| compound | system | functional | remark | energy of the switched state referenced to the as-built state, dopants staying on the same sites [meV per formula unit] | Psp (half the switching charge along c) [μC cm⁻²] |
|---|---|---|---|---|---|
| polar Pca2₁ phase of ZrO2 with 3.12 cat.% Be and compensating vacancies on 1.56% of O sites | (001) film at +2% biaxial strain, one quasi-random Zr31BeO63 cell, uniform polarization reversal with the polar and spacer layers swapping roles | r2SCAN+rVV10 | not checked against measurements | 4.6 | 38.5 |
| polar orthorhombic Hf0.5Zr0.5O2 (space group Pca2_1) with 12.5% of the cations replaced by Al and 6.25% by Mo | stress-free, one quasi-random Hf13Zr13Al4Mo2O64 cell, uniform polarization reversal with the polar and spacer layers swapping roles | LDA | not checked against measurements | -15.7 | 41.7 |
| polar orthorhombic HfO2 (space group Pca2_1) with 3.12% of the cations replaced by Si and 3.12% by Sn | stress-free, one quasi-random Hf30SiSnO64 cell, uniform polarization reversal with the polar and spacer layers swapping roles | LDA | not checked against measurements | 1.5 | 51.3 |
| polar Pca2₁ phase of HfO2 with 6.25 cat.% Gd and compensating vacancies on 1.56% of O sites | (001) film at +3% biaxial strain, one quasi-random Hf30Gd2O63 cell, uniform polarization reversal through the tetragonal structure | LDA | not checked against measurements | 18.0 | 42.4 |
| polar orthorhombic (Pca21) ZrO2 with Sc on 12.5% of the cation sites and compensating vacancies on 3.12% of the O sites | (001) film at -2% biaxial strain, one quasi-random Zr28Sc4O62 cell, uniform polarization reversal through the tetragonal structure | r2SCAN+rVV10 | not checked against measurements; the polar phase is strongly distorted | 7.6 | 38.2 |
| polar Pca2₁ phase of HfO2 with 6.25 cat.% Mg and compensating vacancies on 3.12% of O sites | (111) film at 0% biaxial strain, one quasi-random Hf30Mg2O62 cell, uniform polarization reversal with the polar and spacer layers swapping roles | PBEsol | not checked against measurements | 37.4 | 46.6 |
| polar orthorhombic (Pca21) Hf0.5Zr0.5O2 with Cr on 18.8% of the cation sites and compensating vacancies on 4.69% of the O sites | stress-free, one quasi-random Hf13Zr13Cr6O61 cell, uniform polarization reversal through the tetragonal structure | r2SCAN+rVV10 | not checked against measurements; an electronic state is unsure; the tetragonal structure is no minimum here, so the path may pass by others | 66.6 | 38.4 |
| polar orthorhombic HfO2 (space group Pca2_1) with 12.5% of the cations replaced by Y and 6.25% by W | stress-free, one quasi-random Hf26Y4W2O64 cell, uniform polarization reversal through the tetragonal structure | r2SCAN | not checked against measurements | -0.3 | 46.7 |
| S-for-anion substituted Pca21 Hf0.5Zr0.5O2, 6.25% of the anion sites | stress-free, one quasi-random Hf16Zr16O60S4 cell, uniform polarization reversal through the tetragonal structure | PBEsol | not checked against measurements; the tetragonal structure is no minimum here, so the path may pass by others | 0.3 | 65.7 |
| polar orthorhombic ZrO2 (space group Pca2_1) with 3.12% of the cations replaced by Ba and 6.25% by Ta | stress-free, one quasi-random Zr29Ta2BaO64 cell, uniform polarization reversal through the tetragonal structure | LDA | not checked against measurements | -6.0 | 56.7 |
| charge-compensated Al/Y co-doped polar orthorhombic HfO2 (Pca2_1) with Al on 3.12% and Y on 3.12% of cation sites and vacancies on 1.56% of O sites | stress-free, one quasi-random Hf30AlYO63 cell, uniform polarization reversal with the polar and spacer layers swapping roles | LDA | not checked against measurements | 22.2 | 50.8 |
| polar orthorhombic HfO2 (space group Pca2_1) with 3.12% of the cations replaced by La and 3.12% by V | stress-free, one quasi-random Hf30LaVO64 cell, uniform polarization reversal with the polar and spacer layers swapping roles | r2SCAN+rVV10 | not checked against measurements | -1.0 | 49.1 |